According to binary-encounter-Bethe (BEB) theory on Hartree-Fock orbitals with an ωB97M-V threshold, gaseous AlH3(py) (name: trihydrido(pyridine)aluminium) (remark: not checked against measurements) has an electron-impact total ionization cross section (TICS) at 10 eV of 0.119 Å², an electron-impact total ionization cross section (TICS) at 12 eV of 1.06 Å², an electron-impact total ionization cross section (TICS) at 15 eV of 3.00 Å², an electron-impact total ionization cross section (TICS) at 20 eV of 6.30 Å², an electron-impact total ionization cross section (TICS) at 30 eV of 11.2 Å² and an electron-impact total ionization cross section (TICS) at 50 eV of 15.0 Å².